r²SCAN+rVV10//rev-vdW-DF2 run on the reaction HCN* → CH* + N* on N-terminated ε-TaN(10-11) (remark: not checked against measurements) finished: reaction energy relative to isolated adsorbed species, without coadsorbate interactions = -0.41 eV
DFT (r2SCAN) run on molybdenum (Mo) (space group Im-3m, no. 229), Ti_Mo–Ti_Mo defect pair, 108-site supercell, pair separation 4.47 Å, lattice-site separation 4.46 Å, 2 common host neighbors (remark: this method missed its lab check on indium's pairs in Cu and Ag) finished: pair binding energy (positive when binding is favorable) = -0.054 eV
ωB97M-V/C-PCM//B3LYP-D4 run on water-induced Si–O bond scission in aqueous Si(OSiH3)2Cl-OSiH3 (a molecular model of SiO2), associative pathway in pure water, 3 extra explicit H2O (remark: this method missed its lab check) finished: G_rel of the reactant complex (RC) at 25 °C, with the infinitely separated reactants set to zero = 34.5 kJ mol⁻¹, G_rel of the 1st TS (forming Si–O bond, 25 °C, zero at separated reactants) = 48.2 kJ mol⁻¹, relative free energy ΔG of the adduct IM1 at 25 °C (separated reactants taken as zero) = 44.5 kJ mol⁻¹, Gibbs free energy change from the isolated reactants to the second transition state (hydrogen transfer) at 25 °C = 74.5 kJ mol⁻¹, ΔG(separated reactants → adduct Int2) at 25 °C = 64.7 kJ mol⁻¹, Gibbs free energy change for forming the third intermediate (adduct) from the isolated reactants at 25 °C = 53.5 kJ mol⁻¹
r²SCAN+rVV10 run on EtSH adsorbed on hydroxylated bixbyite In2O3(111), with 3.4 bridging OH per nm², coverage 0.56 × 10¹⁴ cm⁻², molecular state (remark: not checked against measurements; at best metastable, as a reacted form is lower in r2SCAN+rVV10) finished: adsorption energy (negative if bound) = -0.84 eV
ωB97M-V//r²SCAN+rVV10 run on amorphous SiO2 surface with an OH density of 4.1 nm⁻², H2 adsorbed on a full inhibitor layer of 1,2,4-triazole (bound by triazole + OH* → C2H2N3* + H2O; 3.4 per nm²), surface cell area 1.45 nm² (remark: r2SCAN+rVV10 missed its lab check on layers' densities and losses; one patch of a glass that a learned potential made; the slab has a lower form) finished: adsorption energy for molecular (undissociated) adsorption, negative if favourable = -0.09 eV
r²SCAN+rVV10 run on initially bare (-111) surface of monoclinic HfO2 with sulfur replacing 6.9 oxygen atoms per square nanometer, 1.31 nm² supercell (remark: a rebuilt layer, which a real surface needn't reach; from a provisional projection) finished: mean ICOHP for S-Hf pairs where the added S binds to 3 Hf = -3.83 eV, mean S-Hf bond order (ICOBI) for added S bonded to 3 Hf = 0.66
DFT (r2SCAN) run on substitutional F on the O site in amorphous Ga-Zn-O (Ga:Zn = 1:5), +1 charge state, F as fluoride coordinated to one Ga (1.93 Å) and two Zn (2.11, 2.12 Å) (remark: a learned potential made the glass) finished: highest defect-mode frequency in the harmonic, fixed-host approximation = 399 1/cm, Bader partial charge on that fluorine = -0.79 e
r²SCAN+rVV10//rev-vdW-DF2 run on reaction Ru(acac)2(CO)2(g) + SiCl4(g) + 9 H2(g) → RuSi(s) + 5 C2H4(g) + 2 CO(g) + 4 HCl(g) + 4 H2O(g), acac: acetylacetonate (remark: this method missed its lab check, putting depositions too far uphill) finished: ΔEel for the reaction = 4.84 eV, ΔG at 200 °C with each gas at 1 bar = 1.59 eV, ΔG at 300 °C with each gas at 1 bar = 0.77 eV, ΔG at 400 °C with each gas at 1 bar = -0.02 eV
harmonic transition-state theory on optB88-vdW//rev-vdW-DF2 run on reaction Al(acac)(CH3)* → Al(CH3)* + acac* on Ni(111), acac: acetylacetonate (remark: the same calculation in rev-vdW-DF2 missed its lab check on barriers) finished: log10 k_fwd (s⁻¹) at 200 °C = 0.9, log10 k_fwd (s⁻¹) at 300 °C = 3.0, log10 k_fwd (s⁻¹) at 400 °C = 4.6, log10 of the site-normalized backward rate constant in s⁻¹ at unit coverages, 300 °C = 11.2
ωB97M-V//ωB97X-D3(BJ) run on the gas-phase dissociative ionization e⁻ + Sn(OH)(acac) → Sn(acac)⁺ + OH + 2 e⁻, acac: acetylacetonato (remark: not checked against measurements) finished: thermochemical reaction threshold ΔE(0 K) = 9.69 eV
ωB97M-V//ωB97X-D3(BJ) run on reactant complex of the gas-phase protolysis MoOCl4 + HN(CH3)2 → MoO(N(CH3)2)Cl3 + HCl, spin multiplicity 1 (remark: not checked against measurements) finished: relative enthalpy at 298 K (vs. separated reactants) = -97.9 kJ mol⁻¹
B2GP-PLYP-D3(BJ)//ωB97X-D3(BJ) run on gas-phase dissociative ionization e⁻ + GeCl2(SMe2) → GeCl2⁺ + Me2S + 2 e⁻ (remark: not checked against measurements) finished: thermochemical reaction threshold ΔE(0 K) = 10.96 eV